We ran r²SCAN+rVV10 on the band of the Si-O stretch of O bonded to Hf and Si (mixed with the Hf-O stretch of O bonded to Hf and Si; one mode per cell) at the reacting site after the step O-HfCl3* + H2 → O-HfHCl2* + HCl (earlier: HfCl4 binds at O-H and loses Cl as HCl) on (101)-oriented alpha-cristobalite SiO$_2$ with 4.9 Q3 Si-OH surface sites per nm² (1.6 nm² cell) (remark: not checked against measurements; the product may have lower forms) and found that its infrared intensity per cell for polarization perpendicular to the surface is 280 km/mol.